Dy4Te3S4 (space group C2/m, monoclinic) was studied in HSE06 (remark: 4f levels left out), where its computed bandgap energy equals 2.1 eV.
Ir2In3 (space group P-3m1, trigonal) was studied in r2SCAN, where its average volume per atom equals 19 Å³ per atom.
Ba(OH)I (space group P6_3mc, hexagonal) was studied in HSE06+D3, where its formation energy equals -2.0 eV per atom.
Within AMSET without the carriers' screening of phonons (r²SCAN's bands fitted to HSE06's, with spin-orbit coupling), BiSc(BO3)2 (space group R-3, rhombohedral) is found to have a relative contribution of polar optical phonons to electron scattering in the pure crystal at room temperature of 92 %, an AMSET peak σS² along the most favourable axis divided by σS² along the least favourable axis at equal n-type doping and 300 K of 1.2, a maximum n-type power factor along the best axis at room temperature (AMSET) of 3.3 μW/(cm K²), an electron conductivity σn at room temperature (10¹⁹ electrons/cm³, AMSET) of 9 S/cm and a μe (n = 10¹⁹ cm⁻³, 300 K, AMSET) of 5 cm²/(V s).
Within the Bethe-Salpeter equation for an X-ray absorption spectrum (on r²SCAN's bands), KNa2P (space group Pmmn, orthorhombic) is found to have a X-ray absorption cross section at the first maximum of the phosphorus K edge from the Bethe–Salpeter equation of 0.26 Mb.
CdAuO2 (space group P-1) was studied in Boltzmann equation in r²SCAN, where its ratio of coherence conductivity κc to total lattice thermal conductivity κL at room temperature (BTE with the r2SCAN functional) equals 1.77 %, its κph anisotropy ratio (max/min, 300 K, r2SCAN-BTE) equals 2.19, its lattice thermal conductivity along the least conductive direction at room temperature (BTE, r2SCAN) equals 5.46 W/mK, its ⟨Γ/ω⟩ (phonon BTE, r2SCAN, 300 K) equals 1.61 %, its average lattice thermal conductivity at room temperature from the Boltzmann transport equation with r2SCAN equals 8.22 W/mK and its average lattice thermal conductivity at room temperature for a grain size of 20 nm (r2SCAN) equals 3.19 W/mK.
Within r2SCAN, Ca4MnO5 (space group R-3m) is found to have a compression modulus of 125 GPa.
Ca2Ni(OH)6 (space group P2_1/c, monoclinic) was studied in derived from displacements and Berry phases for the dielectric response (r²SCAN+U), where its lowest polar phonon frequency equals 123 cm-1.
Zr4Ga3Ge (space group Pmm2, orthorhombic) was studied in r2SCAN, where its magnetization M equals 0.0 Bohr magnetons per atom.
Within the Boltzmann equation for a metal (on r²SCAN's electron-phonon coupling, with PBEsol's spin-orbit correction), IrZn (space group P-6m2, hexagonal) is found to have an electronic mean free path ℓ at room temperature from r²SCAN, with any spin–orbit coupling correction included of 9.2 nm, a resistivity due to phonon scattering at room temperature, calculated with the r2SCAN functional and any correction for spin-orbit interaction of 10.22 micro-ohm cm, a 300 K resistivity of 8-nm-wide square nanowires from r2SCAN, corrected for spin-orbit interaction where applicable of 11.1 micro-ohm cm, a Drude relaxation time at room temperature (r2SCAN, with any spin-orbit correction) of 10.7 fs, a maximum-to-minimum directional resistivity ratio of 2.81 and an electrical resistivity due to phonon scattering at room temperature along the least resistive direction of 5.83 micro-ohm cm.
The (010) surface of Gd2Co2Zn (space group Immm, orthorhombic) was studied in r2SCAN, where its work function φ equals 3.5 eV.
Y2AlSi2 (space group Immm, orthorhombic) was studied in r2SCAN, where its mass density equals 4.26 g/cm³, its energy above the convex hull of competing phases equals -7 meV per atom, its cohesive energy Ec equals 5.02 eV per atom and its total DOS at the Fermi energy equals 0.47 per eV per atom.